Calculated properties

- Ge₄Sn₄Se₃STe₄ (No. 6): PBEsol excess enthalpy over a mechanical mixture of R3m GeSnSTe and R3m GeSnSeTe 1.782 meV per atom